Computed values

Formula	Symmetry	Case	Functional	Remark	Result
clean Si(001)-2×1	-	band of the bend of SiH bonded to two Cl and Ge (the lower in wavenumber of 2 such; one mode per cell) at the reacting site after the step SiH2Cl2(g) → SiHCl2* + H* (at the two atoms of one dimer (bare Ge and bare Ge)), 2.4 nm² cell	DFT-PBEsol	not checked against measurements; the product may have lower forms; rough, from few k-points	in-plane IR intensity per cell (x + y) 130 km/mol
the gas-phase reaction Ru(chd)(CO)2 + Si(OH)(NH2)3 → RuH(OSi(NH2)3)(chd)(CO)2	-	second reactant: a molecular model of a silanol on nitride; surface modeled: silicon nitride; chd: 1,3-cyclohexadiene	ωB97M-V//ωB97X-D3(BJ)	not checked against measurements; part of the path wasn't followed, so the barrier may be higher	activation enthalpy at 298 K relative to the separated reactants on the singlet surface 75.9 kJ mol⁻¹
monoclinic HfO$_2$	-	complex formed by an O vacancy and substitutional In on the Hf site, charge +2, spin 1/2, on the O site with 3 Hf at a mean 2.08 Å, about C1 symmetry, nucleus: O with 2 Hf at 2.19 to 2.27 Å, 1 In at 2.20 Å and 1 O at 2.50 Å, with the most spin	PBEsol on HSE06 geometries	-	isotropic hyperfine parameter a for ¹⁷O -23.0 MHz; ¹⁷O dipolar hyperfine coupling T (A∥ = a$_{iso}$ + 2T) -77.0 MHz; electric quadrupole interaction constant eQV_zz/h of O-17 -7.27 MHz; atomic spin population (Voronoi partitioning) 0.518 electrons
a stack of WSe2, MoSe2 and WSe2 (bottom to top) in AbA CaC AbA stacking	-	sites lettered from the bottom, anions in capitals, strained to a common lattice	rev-vdW-DF2 with spin-orbit coupling	not checked against measurements	layer 2 character of the conduction-band minimum (bottom layer = 1) 65 %; layer 3 character of the conduction-band minimum (bottom layer = 1) 17 %
SiF$_3$CH$_3$* on Si-terminated t-WSi$_2$(112)	-	-	optB88-vdW//rev-vdW-DF2	the same calculation in rev-vdW-DF2 missed its lab check on binding energies	adsorption free energy in the harmonic approximation at 200 °C and 10 Pa 0.76 eV; adsorption free energy in the harmonic approximation at 300 °C and 10 Pa 0.98 eV; adsorption free energy in the harmonic approximation at 400 °C and 10 Pa 1.20 eV
4H-SiC	P63mc	Mn on Si's site, on the hexagonal site of Si, net spin 4 μB at charge -1 and 5 μB at charge -2	HISS	such values missed their lab check	spectral width of the emission at T = 0 K (e⁻ capture, initial q = -1) 0.43 eV; luminescence band width at 0 K for capture of a hole by the defect with charge -2 0.40 eV
K–I pair (neutral atoms, isolated)	-	projectile: K, target: I at rest, energy: lab frame, scattering: classical, potential: repulsive part, state: lowest found	scalar-relativistic r2SCAN	not checked against measurements	−(1/N)(dE/dx)_n at E = 131 eV 241 eV Å²; −(1/N)(dE/dx)_n at E = 392 eV 419 eV Å²; −(1/N)(dE/dx)_n at E = 1308 eV 686 eV Å²; −(1/N)(dE/dx)_n at E = 3924 eV 1010 eV Å²
(101) face of alpha-cristobalite SiO$_2$ with 2.4 O-bound trimethylsilyl groups and 2.4 OH groups per square nanometre	-	C atom (in C6H10; bonded to 2 C, and to Si of the surface) of reacted 3-hexyne (turned into C7H13 (with CH3 from the slab, on Si)), θ = 0.61 nm⁻²	r2SCAN ΔSCF on r2SCAN+rVV10 geometries	its lab check passed, but had no case like this; one of several forms of this termination; other products may be lower	C 1s core-electron binding energy (CEBE) from the adsorbate-free substrate's vacuum level on a scale anchored to one measured line 288.19 eV